Simulation summary

Q: What does r²SCAN+rVV10 give for one Mo atom on free-standing monolayer 1H-MoSe2 with one Se vacancy in the upper face (where it lands from above) (remark: this method missed its lab check)?
A: The height above the mid-plane of the sheet is 1.90 Å.

Task: estimate the r²SCAN+rVV10 result for Cr single atom on defective free-standing 1H-MoS$_2$ monolayer with a four-atom vacancy (1 Mo + 3 neighbouring S) cut from the upper side (binding site reached from above the sheet) (remark: this method missed its lab check).
Answer: height above the mid-plane of the sheet 0.05 Å

Task: estimate the r²SCAN+rVV10 result for one Ru atom on suspended single-layer 1H-WSe$_2$ containing one W vacancy (adsorption site on approach from below) (remark: this method missed its lab check).
Answer: height above the mid-plane of the sheet -2.51 Å

Task: estimate the r²SCAN+rVV10 result for a single He atom on a freestanding h-BN monolayer with one N vacancy (at the permeation transition state, relaxed defect with two inequivalent sides, one labeled upper).
Answer: height above the sheet's mid-plane -0.20 Å, lateral distance d$_{lat}$ to the centre of the defect 0.76 Å, atoms-in-molecules (Bader) charge of the helium atom -0.10 e, shortest distance between the guest He and the B atoms of the sheet 1.32 Å, aperture expansion (mean in-plane nearest-neighbor displacement away from the guest) 0.38 Å and maximum displacement of the membrane atoms 0.92 Å

Task: estimate the rev-vdW-DF2 result for single Na atom on freestanding monolayer 1H-TaS$_2$ with an O_S substitutional defect in the upper face (adsorption site on approach from below) (remark: the same calculation in r2SCAN+rVV10 missed its lab check).
Answer: height above the mid-plane of the sheet -3.53 Å

Task: estimate the rev-vdW-DF2 result for one K atom on a substrate-free 1H-TaS$_2$ single layer with an isolated S vacancy in the upper atomic plane of S (adsorption site on approach from below) (remark: the same calculation in r2SCAN+rVV10 missed its lab check).
Answer: height above the mid-plane of the sheet -3.75 Å

Task: estimate the r²SCAN+rVV10 result for one Ag atom on a substrate-free InSe single layer with an isolated Se vacancy in the uppermost Se plane (adsorption site on approach from below) (remark: this method missed its lab check).
Answer: height above the mid-plane of the sheet -4.10 Å

Task: estimate the r²SCAN+rVV10 result for one Pt atom on free-standing monolayer 1H-MoSe2 with O in place of one Se of the upper face (where it lands from below) (remark: this method missed its lab check).
Answer: height above the mid-plane of the sheet -2.80 Å